Simulation summary

We ran PW6B95-D3(BJ)//ωB97X-D3(BJ) on the gas-phase reaction Hf(N(CH3)2)4 + C6H5OH → Hf(OC6H5)(N(CH3)2)3 + HN(CH3)2 (second reactant: a molecular model of a phenolic hydroxyl; surface modeled: an oxidised carbon mask, or a resist) (remark: not checked against measurements) and found that its reaction enthalpy at 298 K is -80.8 kJ/mol.
We ran ωB97M-V//ωB97X-D3(BJ) on the gas-phase ligand exchange WO2Cl2 + Al(N(CH3)2)3 → WO2(N(CH3)2)Cl + Al(N(CH3)2)2Cl (remark: not checked against measurements) and found that its reaction enthalpy at 298 K is -73.7 kJ/mol, its Gibbs energy of reaction at 100 °C and 1 bar is -81.3 kJ/mol, its Gibbs energy of reaction at 200 °C and 1 bar is -83.2 kJ/mol, its Gibbs energy of reaction at 300 °C and 1 bar is -85.0 kJ/mol and its Gibbs energy of reaction at 400 °C and 1 bar is -86.9 kJ/mol.
When the gas-phase protolysis TaH3Cp2 + CH3C(O)OH → TaH3(CH3C(O)O)Cp + CpH is calculated with PW6B95-D3(BJ)//ωB97X-D3(BJ) (remark: the same calculation in ωB97M-V missed its lab check on transition metals' reaction enthalpies), the reaction enthalpy at 298 K is 81.4 kJ/mol.
When the gas-phase reaction of RhF6 with HN(CH3)2 to form Rh(N(CH3)2)F5 by proton transfer and HF elimination is calculated with PW6B95-D3(BJ)//ωB97X-D3(BJ) (remark: the same calculation in ωB97M-V missed its lab check on transition metals' reaction enthalpies; spin-contaminated), the reaction enthalpy at 298 K is -284.0 kJ/mol.
When the gas-phase ligand exchange Rh(EtCp)(cod) + AlCl3 → Rh(cod)Cl + Al(EtCp)Cl2 (cod: 1,5-cyclooctadiene) is calculated with PW6B95-D3(BJ)//ωB97X-D3(BJ) (remark: not checked against measurements), the reaction enthalpy at 298 K is 113.7 kJ/mol.
We ran PBE0-D3(BJ)//ωB97X-D3(BJ) on the vapor-phase reaction of the acetylacetonate complex Cu(acac) with CH3OH yielding CuH(CH3O)(acac) (acac: acetylacetonate) (remark: the same calculation in ωB97M-V missed its lab check on transition metals' reaction enthalpies; a species has a lower, rearranged form) and found that its reaction enthalpy at 298 K is 93.8 kJ/mol.
We ran r2SCAN-D4//ωB97X-D3(BJ) on InF3 + In(CH3)3 → In(CH3)F2 + In(CH3)2F (gas-phase ligand exchange) (remark: not checked against measurements) and found that its reaction enthalpy at 298 K is -90.7 kJ/mol.
We ran ωB97M-V//ωB97X-D3(BJ) on the homogeneous gas-phase protolytic reaction between SiH3N(CH3)2 and (CH3)2NNH2 producing SiH3NHN(CH3)2 and HN(CH3)2 and found that its reaction enthalpy at 298 K is -1.6 kJ/mol, its Gibbs energy of reaction at 100 °C and 1 bar is -0.6 kJ/mol, its Gibbs energy of reaction at 200 °C and 1 bar is -0.2 kJ/mol, its Gibbs energy of reaction at 300 °C and 1 bar is 0.3 kJ/mol and its Gibbs energy of reaction at 400 °C and 1 bar is 0.7 kJ/mol.
We ran PBE0-D3(BJ)//ωB97X-D3(BJ) on gas-phase abstraction from Ga(C2H5)3 by NH2 to form Ga(C2H4)(C2H5)2 and NH3 and found that its reaction enthalpy at 298 K is -75.6 kJ/mol.
When the gas-phase protolysis SiCl4 + CH3CH2OH → SiCl3OCH2CH3 + HCl is calculated with PW6B95-D3(BJ)//ωB97X-D3(BJ), the reaction enthalpy at 298 K is -29.8 kJ/mol.
We ran PBE0-D3(BJ)//ωB97X-D3(BJ) on the homogeneous gas-phase protolytic reaction between SiH2F2 and H2 producing SiH3F and HF and found that its reaction enthalpy at 298 K is 131.4 kJ/mol.
We ran r2SCAN-D4//ωB97X-D3(BJ) on the gas-phase ligand exchange Sn(N(CH3)2)4 + Zn(C2H5)2 → Sn(N(CH3)2)3(C2H5) + Zn(N(CH3)2)(C2H5) (remark: not checked against measurements) and found that its reaction enthalpy at 298 K is -24.0 kJ/mol.